Task: estimate the r²SCAN+rVV10//rev-vdW-DF2 result for the bond-breaking step CH3CH2I* → CH3CHI* + H* on chlorine-precovered molybdenum (110), 8.9 Cl nm⁻² (1.12 nm² cell) (remark: the same calculation in rev-vdW-DF2 missed its lab check on clean surfaces' barriers; the layer rearranges into a higher form than its reference, and a lower one may exist; the clean surface's value is doubtful; it binds differently on the clean surface).
Answer: difference in gas-referenced transition-state energy between the covered and clean surfaces (covered − clean) 2.71 eV

Q: What does r²SCAN+rVV10//rev-vdW-DF2 give for the reaction CH3CH2I* → C2H5* + I* on Rh(111) precovered with 1.9 acac per nm² (1.57 nm² cell, acac: acetylacetonate) (remark: the same calculation in rev-vdW-DF2 missed its lab check on clean surfaces' barriers; the slab's lower magnetic state isn't used; the clean surface's cell may differ in width)?
A: The difference in gas-referenced transition-state energy between the covered and clean surfaces (covered − clean) is 0.21 eV.